| Crystal | System | Functional | Remark | Result |
|---|---|---|---|---|
| clean (100)-oriented tungsten surface | one impact of a neutral 25 eV He atom, incident along the normal, on a line that passes 0.70 Å from W at the top and 1.64 Å from W 1.5 Å below the top, slab at 0 K | r2SCAN molecular dynamics | not checked against measurements; one trajectory, not a mean | number of target bonds broken and not re-formed 0.00 |
| dimerized Si(100) (2×1) with a single Cl chemisorbed on every dimer atom | one impact of a neutral 5 eV H atom, incident along the normal, on a line that passes 1.91 Å from Si 1.2 Å below the top and 0.14 Å from Si 2.5 Å below the top, slab at 0 K | r2SCAN molecular dynamics | not checked against measurements; one trajectory, not a mean | number of target bonds broken and not re-formed 0.00 |
| chlorinated monoclinic HfO2(-111), with 2.3 terminal Cl and 6.9 bridging Cl per nm² | one impact of a neutral 25 eV Ar atom, incident along the normal, aimed at a point 0.1 Å from the highest atom, which is Cl, on a line that passes 0.07 Å from Cl 2.1 Å above the top and 0.70 Å from Hf 0.2 Å below the top, slab at 0 K | r2SCAN molecular dynamics | not checked against measurements; one trajectory, not a mean | number of the slab's bonds left broken (between the atoms that remain, after relaxing) 4; number of new bonds in the slab (between the atoms that remain, after relaxing) 3 |
| free sheet of graphene | one impact of a neutral 35 eV Ar atom, incident along the normal, aimed at a point 0.1 Å from the middle of the widest gap between the top atoms, on a line that passes 1.32 Å from C at the top and 1.36 Å from C at the top, slab at 0 K | r2SCAN molecular dynamics | not checked against measurements; one trajectory, not a mean | number of target bonds broken and not re-formed 0.00 |